TaN [P-6m2], dissolved Fe, rich limits set by the pure elements or spontaneous vacancies, ignoring other compounds
functional: RPBE on r²SCAN geometries
remark: the same calculation in r2SCAN missed its lab check; may not be converged with the cell's size; this route is in doubt
activation energy for N-vacancy-mediated diffusion at equilibrium under Ta-rich conditions, referenced to the most stable site: 7.50 eV
equilibrium activation energy Q for diffusion via N vacancies in the N-rich limit, measured from its lowest-energy site: 13.17 eV